Crystal  Symmetry  Case  Method  Remark  Result  measured
Pb2HfRuO6  #87  ε_biax = +2.4% in the (110) plane  CHGNet 0.3.0 (machine-learned potential)  -  volume 13.7 Å³ per atom  -
CsRbLu2Se4  #1  -  PBE  doubtful  electron effective mass 0.48 electron masses  -
rocksalt lanthanum monosulfide  -  -  PBEsol  -  elastic constant C44 23.08 GPa; Poisson's ratio (Hill average) 0.293; longitudinal speed of sound in a polycrystal 5.060 km/s; transverse speed of sound in a polycrystal 2.738 km/s; elastic Debye temperature 313.2 K  Debye temperature 276 K (NaCl type, calorimetric, from specific heat at helium temperatures)
CdZnW2O8  #3  +3% axial strain in the [010] direction  LDA  -  hole mass (harmonic mean over directions) 1.013 m_e; energy relative to the unstrained cell 3.473 meV/atom; uniaxial stress, positive in tension 3.331 GPa  -
sodium yttrium bromide  #225  -  r²SCAN  -  volume 34.5 Å³ per atom  -
HgIn2As2Br2  #5  +3.38% shear deformation between [001] and [010]  HSE06@PBE  -  calculated smallest direct gap 1.967 eV  -
BeHg3Zn2Se6  Cm  on the lattice of BeHg3Zn2S6  r²SCAN  -  mean distance to the nearest neighbour 2.341 Å; mean distance from the Se site to its first shell of neighbours 2.433 Å  -
AuCrTe2  #164  -  LDA  -  magnetic moment 0.00 μB per atom  -
NaLiSb2F12  #166  -  PET-MAD-S 1.6 (machine-learned potential)  -  volume 16.3 Å³ per atom  -
CrVO3  R-3  -  RPBE  doubtful: it includes the strain energy of another functional's geometry  formation energy -2.05 eV per atom  -
hcp magnesium  #194  ε_biax = -1% in the (0001) plane  PBEsol  without LO-TO splitting  highest zone-center phonon 259 cm⁻¹  unstrained Mg (hcp, P63/mmc): highest zone-centre phonon 7.23 THz, or 241 cm⁻¹ (290 K, Γ3+ mode, from force-constant fit to measured phonon data)
Sr2HfTiO6  #38  ε_biax = -1.5% in the (001) plane  PBEsol  doubtful  hole mass (harmonic mean over directions) 1.415 m_e  -
ordered Hf0.2Zr0.8S2  #87  -  SevenNet-0 (machine-learned potential)  -  shear modulus (Hill average) 27.45 GPa; Young's modulus (Hill average) 76.87 GPa; elastic constant C11 188.8 GPa; elastic constant C12 105.5 GPa; elastic constant C13 91.17 GPa; elastic constant C33 203.7 GPa  -
RbLiTa2O6  R32  at 5 GPa  GLLB-SC  -  electron effective mass 0.60 electron masses  -
BaInAs  #156  -  RPBE  -  calculated smallest direct gap 0.829 eV  -
ZrPtSe4  #13  -  rev-vdW-DF2  -  calculated smallest direct gap 0.427 eV  -